Computed values

| Formula | Functional | D [MHz] | Transverse ZFS E [MHz] |
|---|---|---|---|
| ClV⁺ in 3C-SiC with side Sn and back Sn at (−2, +2, −2)% strain | PBE spin-spin tensor | 1597 | 18.4 |